Computed values

[r2SCAN+rVV10] Cs1 Ge1 In1 Te4 in No. 3: volume = 41.6 Å3/atom
[r2SCAN] Ti2AuIn in I4/mmm, no spin: volume = 17.7 Å3/atom